DFT results

PBE gives orthorhombic Hf2PbSrO6 (Pmm2) (remark: doubtful) a hole eff. mass (directional harmonic avg.) of 1.768 mₑ.
PBEsol predicts that tetragonal SnRu2PbO6 (P4/mmm) has a spin polarization near EF of -4.37 %.
Stillinger-Weber (force field) gives trigonal ordered ZnS0.25Se0.5Te0.25 (P3m1) (+1.6% biaxial strain in the (0001) plane) a strain energy per atom of 6.429 meV per atom and a mean biaxial stress (tension positive) of 2.658 GPa.
HSE06@PBE gives tetragonal LiSbO2 (P4mm) (+1.6% uniaxial strain along [110], other dimensions held) (remark: doubtful: the step to a band edge, which was taken from another method's bands, may not hold here) a calculated VBM–CBM gap of 1.9 eV.
PBE predicts that a freestanding sheet of ordered Sn0.5Ge0.5In2Te4 has an E_vac − EF of 5.0 eV.
PBEsol gives orthorhombic Ru6YLaSi4 (Pmmm) (-2% biaxial strain in the (010) plane) a lattice constant a of 3.549 Å, a unit cell dimension b of 5.649 Å, a lattice parameter c of 9.389 Å, a density ρ of 8.351 g/cc, an average distance from each atom to its closest neighbor of 2.504 Å and a minimum first-shell distance around Si of 2.366 Å.
PBE predicts that Co2PF (R-3m) (at 4 GPa) has a mean density of states in a window of roughly ±0.2 eV centred on EF of 0.693 states/eV per atom and a mean Fermi speed of 2.694 10⁵ m/s.
PBEsol gives InGaAlSb3 (Cc) an E_form of -0.1 eV per atom.
GLLB-SC predicts that trigonal InGa2P3 (P3m1) has a calculated minimum direct band gap of 1.812 eV.
r2SCAN+rVV10 predicts that tetragonal NbZrN2 (P4/mmm) (+1% biaxial strain in the (001) plane, other dimensions held) has a mean density of states in a window of roughly ±0.2 eV centred on EF of 0.444 states/eV per atom.
LAK predicts that tetragonal BaPbO3 (I4/mcm) has an E_form of -2.0 eV per atom.
MACE-MPA-0+D3(BJ) (machine-learned potential) gives tetragonal TaScBa2O6 (P4/mmm) (P4/mmm order with 67% unlike pairs) an incompressibility of 151 GPa.
PBEsol+SOC gives B2 HgLa (+3% biaxial strain in the (001) plane) a mean density of states in a window of roughly ±0.2 eV centred on EF of 1.322 states/eV per atom, a mean Fermi speed of 3.419 10⁵ m/s and a mean biaxial stress (tension positive) of 0.977 GPa.
PBEsol gives Sr2Pd2In (C2/c) (+1.5% biaxial strain in the (100) plane) a mean density of states in a window of roughly ±0.2 eV centred on EF of 0.439 states/eV per atom, a strain energy per atom of 2.835 meV per atom and a mean biaxial stress (tension positive) of 1.207 GPa.
WC predicts that monoclinic In4AuNi7 (P2/m) has a calculated VBM–CBM gap of 0.0 eV.
PBE+D3(BJ) gives rhombohedral Hg2PBr (R3m) (+3% biaxial strain in the (0001) plane) a mean density of states in a window of roughly ±0.2 eV centred on EF of 0.114 states/eV per atom, a strain energy per atom of 13.76 meV per atom and a mean biaxial stress (tension positive) of 2.339 GPa.